compound, system, theory, remark, result
"initially bare NiSi(010), in the setting Pnma, whose b is the shortest axis, after adsorbing 14.2 O per nm²", 1.13 nm² cell, r²SCAN+rVV10, "a rebuilt layer, which a real surface needn't reach; from a provisional projection; the starting surface has a lower form", "baseline mean ICOHP per surviving Ni–Si back bond, prior to modification, surface Ni that goes on to bond 1 added O -1.82 eV; mean ICOHP of the intact Ni–Si back bonds after modification, for surface Ni bonded to 1 added O -2.58 eV"
"initially bare 4H-SiC(11-20), after adsorbing 1.9 H per nm²", 1.07 nm² cell, r²SCAN+rVV10, from a provisional projection, "baseline mean ICOHP per surviving C–Si back bond, prior to modification, surface C that goes on to bond 1 added H -8.53 eV; mean ICOHP of the intact C–Si back bonds after modification, for surface C bonded to 1 added H -7.19 eV"